Simulation summary

r2SCAN+U run on monoclinic Fe11O16 (space group Cm) (remark: the magnetic order is undecided) finished: total magnetic moment per atom = 1.0 μ_B/atom
r2SCAN+U run on monoclinic V3Si2O7 (space group C2/m) finished: total magnetic moment per atom = 0.0 μ_B/atom
optB86b-vdW run on trigonal Ba2Ru (space group P-3m1) finished: total magnetic moment per atom = 0.0 μ_B/atom
r2SCAN+rVV10 run on triclinic W2Te3 (space group P-1) finished: total magnetic moment per atom = 0.0 μ_B/atom
r2SCAN meta-GGA run on monoclinic Cu4ZrO4 (space group P2_1/c) finished: total magnetic moment per atom = 0.0 μ_B/atom
DFT (PBEsol) run on tetragonal AlTaO4 (space group I4_1/a) finished: total magnetic moment per atom = 0.0 μ_B/atom
r2SCAN meta-GGA run on orthorhombic ScNb2Pd (space group Pmma) finished: total magnetic moment per atom = 0.0 μ_B/atom
r2SCAN meta-GGA run on trigonal NbV6W2 (space group P-3m1) finished: total magnetic moment per atom = 0.0 μ_B/atom
r2SCAN meta-GGA run on tetragonal Fe6AlSi (space group P4/mmm) finished: total magnetic moment per atom = 1.8 μ_B/atom; vs experiment: Fe3Al0.5Si0.5 (alloy, Fm-3m): saturation moment per atom 1.18 μB (spontaneous magnetisation at 300 K, vibrating sample magnetometer)
r2SCAN+U+rVV10 run on orthorhombic TiSbO2(CO3) (space group Cmcm) finished: total magnetic moment per atom = 0.0 μ_B/atom
r2SCAN+rVV10 run on tetragonal CsBaBi (space group P4/nmm) finished: total magnetic moment per atom = 0.0 μ_B/atom
r2SCAN meta-GGA run on AcS2 (space group P21/c) finished: total magnetic moment per atom = 0.0 μ_B/atom
r2SCAN meta-GGA run on tetragonal Ti3C (space group P4_2/mnm) (remark: the magnetic order is undecided) finished: total magnetic moment per atom = 0.2 μ_B/atom
r2SCAN+rVV10 run on cubic TlGaSn7 (space group P-43m) finished: total magnetic moment per atom = 0.0 μ_B/atom
r2SCAN meta-GGA run on orthorhombic ZrRu2O6 (space group Pbcn) finished: total magnetic moment per atom = 0.0 μ_B/atom
r2SCAN meta-GGA run on rhombohedral Rb3TlCu2Ti3Se8 (space group R-3m) (remark: the magnetic order is undecided) finished: total magnetic moment per atom = 0.1 μ_B/atom